Al7ScN8 (Cm), Cr interstitial, alloy with an ordered atomic arrangement
functional: HSE06
remark: a lower state may be missing; this method missed its lab check
upper limit of the stable charge-state range: 3 e
lowest stable charge state: -1 e

cubic AlSb, Fe interstitial
functional: r2SCAN+rVV10 with HSE06 band edges
remark: a lower state may be missing
upper limit of the stable charge-state range: 1 e
lowest stable charge state: -1 e

monoclinic HfO2 (P2_1/c), substitutional Mo on the Hf site
functional: DD-RSH-CAM
remark: a further charge may be stable
upper limit of the stable charge-state range: 2 e

diamond-cubic Ge, substitutional Re atom
functional: HSE06
remark: a further charge may be stable; this method missed its lab check
upper limit of the stable charge-state range: 0.00 e
lowest stable charge state: -1 e